| compound | space group | case | method | remark | result |
|---|---|---|---|---|---|
| ligand redistribution Ni(CH₂CHCH₂)₂(g) + BH₃(g) → NiH(CH₂CHCH₂)(g) + BH₂CH₂CHCH₂(g) | - | - | PBE0-D3(BJ)//ωB97X-D3(BJ) | not checked against measurements | ΔH_rxn at 298 K 115.4 kJ/mol |
| Al-doped, O-deficient tetragonal HfO₂ (P42/nmc) with Al on 12.5% of cation sites and compensating vacancies on 3.12% of O sites | - | epitaxially strained to the (111) plane of the polar phase at +2% biaxial strain, in its own lowest-energy orientation, single Hf₂₈Al₄O₆₂ SQS | r2SCAN+rVV10 | the tetragonal cell is distorted, and is tetragonal only on average | density 9.481 g cm⁻³; ω_eff of the polar phonons 262 cm-1 |
| clean Si(001)-2×1, calculated in a cell of four dimers | - | reaction SiH2Cl2(g) → SiHCl2* + H* (dissociative adsorption) at the two atoms of one dimer (bare Si and bare Si), in-plane supercell area 1.18 nm² | transition-state theory on HSE06-D3(BJ)//r2SCAN+rVV10 | r2SCAN+rVV10 missed its lab check on barriers; a barrierless path may exist | log10 r (r in s⁻¹ per free site), from the gas phase at 1 Torr and 400 °C 2.9; log10 r (r in s⁻¹ per free site), from the gas phase at 1 Torr and 600 °C 2.7; log10 r (r in s⁻¹ per free site), from the gas phase at 1 Torr and 800 °C 2.6; log10 r (r in s⁻¹ per free site), from the gas phase at 1 Torr and 1000 °C 2.5; log₁₀ of the first-order rate constant for reaction from the adsorbed state, in s⁻¹, at 400 °C 10.1; log₁₀ of the first-order rate constant for reaction from the adsorbed state, in s⁻¹, at 600 °C 10.6 |
| In₂O₃ in the amorphous phase | - | O atom (bonded to 4 In at 2.11 to 2.37 Å) (the higher in coupling of 2 such), defect-free, melt-quenched sample 1 | LAK on r2SCAN geometries | such values missed their lab check; a learned potential made the glass | C_Q (e²qQ/h) of ¹⁷O 1.57 MHz |
| elementary step CH₃CCC(CH₃)O* → CH₃CCCCH₃* + O* at the Al/Ni-terminated (110) surface of NiAl | - | - | harmonic transition-state theory on optB88-vdW//rev-vdW-DF2 | the same calculation in rev-vdW-DF2 missed its lab check on barriers | log10(k_f/s⁻¹) at 200 °C 4.4; log10(k_f/s⁻¹) at 300 °C 5.8; log10(k_f/s⁻¹) at 400 °C 6.9; log10 of the site-normalized backward rate constant in s⁻¹ at unit coverages, 300 °C 2.6; log10 of the probability of reaction per surface impingement from the gas at 300 °C 0.0 |
| the gas-phase dissociative electron attachment e⁻ + HfHF2 → HfHF + F⁻ | - | - | B2GP-PLYP-D3(BJ)//ωB97X-D3(BJ) | not checked against measurements | thermochemical threshold at 0 K 3.75 eV |
| W | Im-3m | Re on W's site | PBEsol | this method missed its lab check | isotropic elastic dipole (positive for lattice expansion) -2.2 eV |
| Zr₂Si (dizirconium silicide) | No. 140 | - | RPBE + Boltzmann transport | the same calculation in r2SCAN missed its lab check | electron-phonon resistivity at 673 K along [100] 81.5 μΩ-cm; ρ_c(673 K), phonon-limited 29.1 μΩ-cm; direction-averaged phonon-limited resistivity at 673 K 50.9 μΩ-cm |
| gaseous HfFCl3 | - | name: trichlorofluorohafnium | PBE0-D3(BJ)//ωB97X-D3(BJ) | not checked against measurements | vertical IE 11.61 eV; adiabatic ionization energy (AIE) 11.32 eV; EA_vert 0.29 eV; AEA 0.98 eV; negative-ion vertical detachment energy 2.36 eV |
| TaBr3 adsorbed on Si-terminated TaSi2(10-12) | - | - | RPBE//rev-vdW-DF2 | the same calculation in rev-vdW-DF2 missed its lab check; the surface itself rearranges | E_ad (negative = bound) -3.17 eV; formation energy relative to Ta(s), HBr(g) and H₂(g) -3.42 eV |
| Si(NHSiH₃)₂(NH₂)-NHSiH₃ + HF reaction in water (Si–N bond breaking, silicon nitride cluster model) | - | plus 3 explicit H2O, etchant conc. 1 M, proceeding associatively on a path other than the lowest found | LC-ωPBE-D3(BJ)/SMD//B3LYP-D4 | this method missed its lab check; ωB97M-V's Si-N barriers are far below those from measured etch rates | Gibbs free energy of activation ΔG‡ at 25 °C for the greatest climb from the reactants or any previously reached minimum 68.9 kJ/mol |
| rock salt-type AlN:Ca,Zr (4.17% Ca, 4.17% Zr, relative to all cations) | - | fully relaxed, single Al₄₄Ca₂Zr₂N₄₈ SQS | PBEsol | the same calculation in HSE06 missed its lab check | calculated band gap (counting any defect levels) 2.50 eV |
| the gas-phase reaction CH3CH2OH + Si(OH)3(Si(OH)3) → SiH(OH)3 + Si(OH)3(OCH2CH3) | - | second reactant: a molecular model of an oxygen vacancy, which is an Si-Si bond; surface modeled: silica | ωB97M-V//ωB97X-D3(BJ) | - | Eckart-barrier tunneling enhancement factor at the highest saddle point at 100 °C 1; Eckart-barrier tunneling enhancement factor at the highest saddle point at 200 °C 1; Eckart-barrier tunneling enhancement factor at the highest saddle point at 300 °C 1; Eckart-barrier tunneling enhancement factor at the highest saddle point at 400 °C 1 |
| one additional O atom incorporated in an amorphous Ta₃₆Si₁₄N₅₀ matrix | - | averaged over structural models, ZPE neglected | r2SCAN | not checked against measurements; one hop may have a higher saddle; the chain of hops may not join up in DFT; the glass itself settled at a site, which makes this unsure; a cell of the glass isn't fully settled; leaves out a cell with no converged saddle; for H in metallic glasses such barriers are mostly above the measured ones; a learned potential made the glass | E_a,diff 2.66 eV |
| GaP (gallium phosphide) | - | Ga-site As, q = +2, defect density 1×10²⁰ cm⁻³, without phonon-carrier scattering | HSE06 (partly with r2SCAN force constants) + T-matrix and Boltzmann transport | the same calculation in r2SCAN missed its lab check on dopants that give free carriers; the defect's scattering is probably a little low | κ_L (300 K, defect IFC perturbation only) 86.2 W/m·K |
| Ru atom dissolved interstitially in amorphous Si₄O₅N₂ | - | q = 0 e, averaged over the simulation cells | r2SCAN | not checked against measurements; a learned potential made the glass | diffusion barrier for 10 Å of travel starting at the global-minimum site 2.97 eV |
| an O vacancy near the interface of Hf0.5Zr0.5O2/SiO2 on Si(001) | - | 4.7 Å into the amorphous Hf0.5Zr0.5O2 from interface 3, the second interface of SiO2 with Hf0.5Zr0.5O2, at a site bonded to 2 Hf + 1 Zr | HSE06 | one site in one model; includes a wider rearrangement of the stack; not converged with the cell's size; a lower structure may be missing; this method missed its lab check | disproportionation energy U_eff for 2 D^q → D^(q+1) + D^(q−1), q = +1 -0.77 eV |
| interstitial O in amorphous In-Ga-Zn oxide (In:Ga:Zn = 3:1:2) | - | mean over sites | HSE06 | a learned potential made the glass; not checked against measurements, and a related check on crystals missed; the RPA puts such levels lower in energy | (0/2−) defect level below the bottom of the conduction band 0.71 eV |
| GaN (gallium nitride) | - | interstitial Ni atom | r2SCAN with HSE06 band edges | a lower state may be missing; such peaks were too low in GaN | emission peak energy for radiative electron capture in charge state +2 1.07 eV |
| bare W(110) versus amorphous SiO2 with 4.1 OH per nm² | - | initial uptake of trimethylaluminium after the inhibitor bis(dimethylamino)dimethylsilane (100 Pa; a layer with a one-molecule gap in each cell wherever it stays), precursor at 10 Pa | transition-state theory on rev-vdW-DF2//r2SCAN+rVV10 (no better than guessing on published processes) | this method missed its lab check on sticking probabilities; first steps on ideal surfaces, not a film's selectivity; one patch of a glass that a learned potential made; the slab has a lower form; this approach missed its lab check on selectivity; uptake on SiO2 may be too high; uptake on W(110) may be too high | orders of magnitude by which uptake on W(110) is faster than on SiO₂ at 150 °C 1.8; orders of magnitude by which uptake on W(110) is faster than on SiO₂ at 250 °C 2.3 |
| solution reaction HF + B(NH₂)₂(NHB(OH)₂) → B(NH₂)₃ + BF(OH)₂ (solvent: water) | - | 1 molar in pure water, molecules treated as undissociated, explicit solvent omitted | ωB97M-V/C-PCM//B3LYP-D4 | ωB97M-V favors borates' fluorination far too much, to judge by measurements | free energy of reaction ΔG_r (T = 25 °C) -51.4 kJ/mol |
| free-standing 2H-WSe₂ monolayer with an adsorbed Bi atom | - | - | dielectric-dependent range-separated hybrid r2SCAN | - | stable charge state at midgap Fermi level 0.00 e; highest thermodynamically stable charge state 1 e; lowest stable charge state 0.00 e |
| HCl on beta-Si₃N₄ (10-10) having 4.5 NH₂/nm² plus 4.5 NH/nm² | - | associative (non-dissociative) adsorption at 0.76 nm⁻² | CCSD(T)-corrected RPA+rSE//r2SCAN+rVV10 | not checked against measurements; at best metastable, as a reacted form is lower in r2SCAN+rVV10 | energy of adsorption, negative when adsorption is favorable -0.19 eV |
| gaseous BMe2I⁺ | - | doublet, cation of: iododimethylborane | ωB97X-D3(BJ) | - | q_Hirshfeld(B) 0.24 e; stockholder (Hirshfeld) charge on each methyl ligand 0.09 e; q_Hirshfeld(I) 0.59 e; Hirshfeld atomic spin population of boron 0.02; Hirshfeld spin density on each methyl ligand 0.02; Hirshfeld atomic spin population of iodine 0.94 |
| Ru2Si | Pnma | interstitial Si, Si-Ru dumbbell on Ru's site, oriented about ⟨001⟩ | PBEsol + dilute-defect thermodynamics with r2SCAN vibrations | not checked against measurements | log10 of the equilibrium defect site fraction (per lattice site) at 400 °C, on-stoichiometry -21.6; lg c_d at thermal equilibrium, 400 °C, +0.2 at.% Ru off stoichiometry, c_d per lattice site -24.7; lg c_d at thermal equilibrium, 400 °C, +0.2 at.% Si off stoichiometry, c_d per lattice site -18.5 |
| gaseous WHBr3 | - | - | ωB97M-V//PBE0-D3(BJ) | - | relative energy of the broken-symmetry singlet (triplet = 0) 33.9 kJ/mol |
| NO on S's site in free-standing monolayer 2H-MoS2 | - | - | HSE06 | the same atoms are lower as another defect; a lower bound, as the guest's own compounds aren't counted; not checked against measurements | formation energy in the neutral charge state in the Mo-rich limit, with N and O referenced to gas-phase N₂ and O₂, respectively 0.33 eV; formation energy in the neutral charge state in the S-rich limit, with N and O referenced to gas-phase N₂ and O₂, respectively 1.79 eV |
| pre-reaction complex of the gas-phase ligand exchange MoO₂Br₂ + AlH(CH₃)₂ → MoH(O)₂Br + Al(CH₃)₂Br | - | singlet spin state | r2SCAN-D4//ωB97X-D3(BJ) | not checked against measurements | enthalpy relative to the separated reactants at 298 K -87.0 kJ/mol |
| gas-phase reaction Ti(NMe2)(OH)3 → Ti(NMe2)(OH)2 + OH | - | - | CCSD(T)//PBE0-D3(BJ) | not checked against measurements | bond dissociation enthalpy, ΔH_298 449.9 kJ/mol |
| gas-phase reaction V(NEtMe)4 → V(NHMe)(NEtMe)3 + C2H4 | - | - | PBE0-D3(BJ) | not checked against measurements | enthalpy of reaction at 298 K 99.1 kJ/mol; entropy change of the reaction at 298 K and 1 bar 172 J/(mol K) |
| hydroxylated monoclinic ZrO₂(-111) with 4.5 bridging OH nm⁻² | - | reaction O-H* + MoCl5 → O-MoCl4* + HCl at a full inhibitor layer of acetylacetone (enol) (bound by Hacac + OH* → C5H7O2* + H2O; 3.0 per nm²), surface cell area 1.33 nm², p = 10 Pa | transition-state theory on HSE06-D3(BJ)//r2SCAN+rVV10 | not checked against measurements; an unconfirmed saddle; the adsorbed precursor is ionized, so this holds only at about one per cell; with estimated vibrations | log10 of net reaction events per site per second at 250 °C, disregarding competing reactions -11.2; log10 of net reaction events per site per second at 400 °C, disregarding competing reactions -8.8; log10 of net reaction events per site per second at 550 °C, disregarding competing reactions -7.2 |
| third transition state in the aqueous cleavage of the Si-O bond of Si(OH)3-OB(OH)3⁻ (a cluster model of borosilicate glass) by HF with H3O⁺ | - | 3 further explicit waters, etchant at 1 mol/L, its parts already together, associative path; at this point: H transfer | B3LYP-D4/C-PCM | - | Si(central)–O(leaving) bond length 1.700 Å; imaginary frequency magnitude 378 cm-1 |